DFT results

4H-SiC [P63mc], P on Si's site next to interstitial O, 4H polytype, charge +1, C1 symmetry, local vibrational mode: the highest of 3 found about its light atoms, an asymmetric C-O-Si stretch by r2SCAN (remark: the defect has a further local mode, which wasn't calculated) => proportion of the vibrational mode's kinetic energy localised on the oxygen of the defect 0.59, fraction of the mode's kinetic energy on a C atom 1.40 Å from the defect's O atom 0.35, fraction of the mode's kinetic energy on a Si atom 1.61 Å from the defect's O atom 0.04, angle between the c axis and the displacement of the defect O atom 10 °
initially bare Al(110), after adsorbing 6.7 Cl per nm², 0.90 nm² cell by rev-vdW-DF2//r2SCAN+rVV10 (remark: r2SCAN+rVV10 missed its lab check on level shifts) => work function Φ 5.26 eV, ΔWF vs. unmodified surface 1.00 eV
B-doped Si3Ge (P-4m2, 2.08% of Si sites substituted, 7.5×10²⁰ cm⁻³), ordered alloy, periodic array of neutral dopants, site beside 4 Si, at the undoped r2SCAN lattice, site symmetry -42m, no spin-orbit coupling by r2SCAN (remark: not checked against measurements; another form is close in energy, and other methods may prefer it) => v_doped/v_undoped (band velocity at the Fermi surface, supercell folding corrected) 0.99, Bloch character of the unfolded band at the Fermi energy 99 %, B-derived fraction of the band at the Fermi level E_F 1.9 %, site-projected band weight at the Fermi surface (replaced atom, before doping) 1.3 %
amorphous InGaZnO_x (In/Ga/Zn molar ratio 1/4/1), O atom (bonded to 1 In and 2 Ga; 3.94 Å from the defect) at an O vacancy (charge +2; the missing O was bonded to 2 In and 1 Ga; nearest metals Ga at 2.2 Å, In at 2.5 Å, In at 2.6 Å, Ga at 3.1 Å and In at 3.4 Å) by HSE06 on r2SCAN geometries (remark: such values missed their lab check; a learned potential made the glass) => ¹⁷O NMR quadrupolar coupling parameter C_Q 5.32 MHz
Re segregant at the Ta-terminated Mo(110)/WC-type TaN(0001) coincidence interface, most compressed Mo site, solute density 1/1.05 nm⁻², coincidence cell 15:14, twist 0.4°, ε(TaN) = 1.4%, -0.7% by r2SCAN (remark: not checked against measurements; an idealized interface, with no sites tried inside the TaN) => segregation energy ΔE_seg from a bulk Mo substitutional site (negative if bound) -0.05 eV
oxygen vacancy in amorphous mixed In–Zn oxide, metal ratio In:Zn = 1:3, average of 3 O sites with 4 nearest-neighbor Zn by HSE06 (remark: a learned potential made the glass; probably too shallow; leaves out levels buried in the valence band; some of its traps are shallow in r2SCAN, and may ionise in a larger cell) => occupied defect-state KS energy minus CBM energy, charge 0 -1.00 eV
gas-phase reaction CHICO → CHCO + I by r2SCAN+rVV10//PBE0-D3(BJ) => 298 K enthalpy of reaction 212.3 kJ mol⁻¹
amorphous InGaZnO_x (In/Ga/Zn molar ratio 1/1/2), Ga atom (neighbours O at 1.83, 1.84, 1.87 and 1.95 Å; nearest metal Zn at 2.81 Å; 4.54 Å from the defect) at an O vacancy (charge +1; the missing O was bonded to 1 In, 1 Ga and 2 Zn; nearest metals Ga at 1.9 Å, Zn at 1.9 Å, In at 2.1 Å, Zn at 2.4 Å and In at 3.3 Å) by HSE06 on r2SCAN geometries (remark: a learned potential made the glass; it may ionize in a larger cell; this form is never the stable one in HSE06) => s-orbital spin population in the atom's PAW sphere 0.005 electrons, p spin population ρ_p inside the atom's PAW sphere 0.004 electrons, d spin density integrated over the atom's PAW sphere 0.000 electrons
single gas-phase pair of neutral Ag and Sb atoms, lowest unrestricted SCF solution located by scalar-relativistic r2SCAN (remark: spin-contaminated, so the true ground state's may differ) => twice the total spin projection (2S_z) at 0.5 Å 0.00
lone O2 molecule on a substrate-free, pristine SiO2 sheet with the hexagonal bilayer structure, in its well within the opening by r2SCAN+rVV10 => center-of-mass height h_COM measured from the sheet midplane 0.00 Å, acute angle between the molecule's axis and the sheet's normal 1 degrees, net Bader charge on the molecule -0.04 e, shortest distance from the molecule's O to the sheet's O 3.02 Å, shortest O(molecule)–Si(sheet) distance 3.19 Å, O-O bond length in the molecule 1.225 Å
surface reaction CHCH(O)CHC_ads → CCHCH(C)O_ads + H_ads on single-crystal Ru(0001) by r2SCAN+rVV10//rev-vdW-DF2 (remark: the same calculation in rev-vdW-DF2 missed its lab check) => activation barrier relative to the adsorbed reactant 0.38 eV
free-standing (210) slab of antipolar orthorhombic (Pbca) Hf0.5Zr0.5O2 with 3 cation layers, indices in the a, b, c = 10.0, 5.2, 5.1 Å setting, Hf/Zr alternating plane by plane, adsorbate-free by LDA on r2SCAN+rVV10 geometries (remark: not checked against measurements; it may have no barrier to the lower form; only metastable) => surface energy γ (mean of both faces) 2.0 J m⁻², energy measured from that of the bulk P21/c monoclinic structure 1565.6 meV per cation, absolute vacuum-level difference between the two surfaces 0.00 eV
Si(100)-(2×1) with every dimer capped by one OH and one H, the OH groups aligned on one side of the row, O atom (in C2H4O; bonded to C, and to Si of the surface) of reacted MeCHO (inserted into a surface Si-Si bond), θ = 0.85 nm⁻² by r2SCAN ΔSCF on r2SCAN+rVV10 geometries (remark: other products may be lower) => O 1s binding energy (referenced to the vacuum level of the adsorbate-free surface, calibrated to one measured line) 536.11 eV
elementary step Ti(CH3)Cl3* → TiCl3* + CH3* over the Si termination of C49-TiSi2(021) indexed with a < c < b by RPBE//rev-vdW-DF2 (remark: DFT didn't follow the whole path) => transition-state energy relative to the gas-phase reactant 1.23 eV
thermal AB-cycle ALD of MoSi2 (A = MoI4, B = Si3H8) on Si-terminated tetragonal MoSi2(112), doses: 10 Pa for 2 s then 100 Pa for 10 s, with 5 s purges by a mean-field microkinetic model on rev-vdW-DF2 (worse than guessing on published processes) (remark: this model missed its lab check; growth from the precursor alone may be false; some by-products' volatility is assumed; saturation is unsure, as dense layers rebuild the surface; self-limited growth; the amount may depend on the film's assumed reach) => net Mo deposition per ALD cycle at 200 °C 12 atoms/nm², net Si deposition per ALD cycle at 200 °C 24 atoms/nm², net Mo deposition per ALD cycle at 300 °C 13 atoms/nm², net Si deposition per ALD cycle at 300 °C 26 atoms/nm²
Co4SnSb12 [Im-3], r2SCAN structure by PBEsol => ballistic-limit conductance per cross-sectional area, current crossing the (001) plane 0.258 ×10¹⁵ S/m², ballistic-limit conductance per cross-sectional area, current crossing the (110) plane 0.279 ×10¹⁵ S/m², ballistic-limit conductance per cross-sectional area, current crossing the (111) plane 0.288 ×10¹⁵ S/m²